Compound, Space group, System, Method, Remark, Result
ordered WSe0.5Te1.5, "C2/m, No. 12", -, rev-vdW-DF2, doubtful, direction-averaged hole mass m_h (harmonic mean) 1.633 m₀
Ag2Al2Se3S, "C2, No. 5", -, LDA, -, direction-averaged hole mass m_h (harmonic mean) 0.410 m₀; excess enthalpy over a mechanical mixture of I-42d AgAlSe2 and I-42d AgAlS2 2.485 meV/atom
SiS2, "P2_1/c, No. 14", -, PBE+D3(BJ), -, direction-averaged hole mass m_h (harmonic mean) 1.388 m₀
ordered WS0.5Se1.5, "Pmc2_1, No. 26", "sheet, 1 layer", r²SCAN+D3(BJ), -, direction-averaged hole mass m_h (harmonic mean) 0.423 m₀
CsGaS2-mC16, "C2/c, No. 15", -, LDA, -, direction-averaged hole mass m_h (harmonic mean) 1.720 m₀
AlIn3P2As2, P1, -, PBE, -, direction-averaged hole mass m_h (harmonic mean) 0.108 m₀; excess enthalpy over a mechanical mixture of Cm In2PAs and Cm Al2PAs 8.038 meV/atom
Sn3Ge5S3Se5, Pm, "sheet, 2 layers", rev-vdW-DF2, -, direction-averaged hole mass m_h (harmonic mean) 0.272 m₀
FeSeS, "Pmn2_1, No. 31", -, PBE, -, direction-averaged hole mass m_h (harmonic mean) 0.782 m₀